Computed values

The point defect Zn$_{\mathrm{i}}$ in ordered Sc$_{0.125}$Al$_{0.875}$N in Cm (atomically ordered alloy) was studied in DFT-HSE06 (remark: a lower state may be missing; this method missed its lab check), where its most positive stable charge state equals 2 e.
An ordered monolayer of the aminosilane C15H35NSi (O-H* + R-SiMe2(NMe2) → O-SiMe2R* + HNMe2, R = undecyl) on α-quartz SiO2(0001) with 9.7 geminal silanols per nm² (3.25 molecules per nm², 2 per cell) was studied in rev-vdW-DF2 (remark: this kind of calculation missed its lab check; such tilts were far too large), where its average angle between the molecular tails and the surface normal equals 51.5 degrees.
SiMeCl3 adsorbed on bare Cu(111) (coverage 1.14 per nm², intact) was studied in r2SCAN+rVV10 (remark: at best metastable, as a reacted form is lower in r2SCAN+rVV10), where its adsorbate net charge from Bader analysis equals -0.03 e and its change in surface work function due to the adsorbate equals -0.47 eV.
Within r2SCAN+rVV10, CO$_2$ adsorbed on Mo(110)-(2×1)-O with 0.5 ML O in threefold hollows (coverage 0.89 × 10¹⁴ cm⁻², molecular state) (remark: not checked against measurements) is found to have an electronic adsorption energy ΔE$_{ads}$, exothermic negative of -0.56 eV.
The V$_{\mathrm{Ga}}$–V$_{\mathrm{P}}$ pair in zincblende GaP in F$\bar{4}$3m (charge -1, spin 1/2, about Cs symmetry, nucleus: Ga with 4 P at 2.36 to 2.38 Å, 3.73 Å from the atom with the most spin, mean of 2 alike) was studied in DFT-HSE06 (remark: this charge is never the stable one), where its N↑ − N↓ in the atom's Voronoi cell equals 0.008 electrons, its l = 0 projected spin population in the atom's PAW sphere equals 0.003 electrons, its spin-up minus spin-down p occupation in the atom's PAW sphere equals 0.004 electrons and its atomic d spin population ρ$_d$ (PAW sphere) equals 0.001 electrons.
An In atom (neighbours O at 2.04, 2.08, 2.08, 2.24 and 2.25 Å; nearest metal Ga at 3.06 Å; 5.02 Å from the defect) at an O vacancy (charge +1; the missing O was bonded to 3 Ga; nearest metals Ga at 1.7 Å, Ga at 1.8 Å, Ga at 1.9 Å, Zn at 3.5 Å and Zn at 3.5 Å) in In-Ga-Zn oxide (amorphous, 1:3:2 metal atomic ratio) was studied in LAK on r2SCAN geometries (remark: a learned potential made the glass; this form is never the stable one in HSE06), where its site-projected s spin magnetisation (PAW sphere) equals 0.002 electrons, its on-site p spin magnetisation within the PAW radius equals 0.001 electrons and its n$_d$↑ − n$_d$↓ in the atom's PAW sphere equals 0.001 electrons.
Within RPBE on r2SCAN geometries, the point defect Mo$_{\mathrm{Zr}}$ in Zr in P6$_3$/mmc (remark: not checked against measurements) is found to have a solution energy of Mo relative to bulk Mo of 1.12 eV.
Within DFT-r2SCAN, the P$_{\mathrm{In}}$–V$_{\mathrm{In}}$ pair in cubic InP in F$\bar{4}$3m (most stable geometry for each charge state) is found to have a lowest eigenvalue of the elastic dipole tensor in charge state -1, with the Fermi level at the VBM (positive for lattice expansion) of -18.0 eV, a middle eigenvalue of the elastic dipole tensor, charge state -1, E$_F$ at the valence band maximum (positive for lattice expansion) of -17.1 eV and a P$_{max}$(q = -1, E$_F$ = E$_{VBM}$), largest eigenvalue of the elastic dipole tensor (positive = expansion) of -13.5 eV.
Within HSE06 on r2SCAN geometries, a Zn atom (bonded to 4 O; 3.51 Å from the defect) at interstitial H (charge -1; as a hydroxyl; nearest metals In at 2.6 Å, Zn at 2.6 Å, In at 2.6 Å, Zn at 2.7 Å and In at 2.9 Å) in amorphous InZnO_x (In/Zn = 1/1) (remark: such values missed their lab check; a learned potential made the glass; it may ionize in a larger cell; metals trap two of the electrons, and in HSE06 such forms are almost never as stable as charge +1) is found to have a nuclear quadrupole coupling constant C_Q of ⁶⁷Zn of 11.4 MHz.
A surface O atom (bonded to Ir, and to C and Al of the adsorbate; 0.9 Å above the adsorbate-free surface's top heavy atom) beside reacted AlMeCl2 (split into AlCl2 (on Ir and O) and CH3 (on O)) on Ir(111), with a quarter layer of O in fcc hollows (2×2) (coverage 0.98 per nm²) was studied in PBEsol ΔSCF on r2SCAN+rVV10 geometries (remark: its lab check passed, but had no case like this; other products may be lower), where its BE(O 1s) relative to the Fermi edge with single-line experimental calibration equals 531.24 eV.
Within r2SCAN+rVV10, pyridine adsorbed on fluorinated α-Al2O3(0001), with 15.3 bridging F per nm² (coverage 0.73 × 10¹⁴ cm⁻², molecular state) is found to have a shortest nonbonded distance from C of the adsorbed species to F of the substrate surface of 3.15 Å.
Within r2SCAN with semicore states, an O atom (bonded to 2 Ga and 1 Zn at 1.84 to 1.89 Å) in In-Ga-Zn oxide (amorphous, 3:2:1 metal atomic ratio) (pristine, quenched model 2) (remark: such values missed their lab check; a learned potential made the glass) is found to have a nuclear quadrupole coupling constant C_Q of ¹⁷O of 4.89 MHz.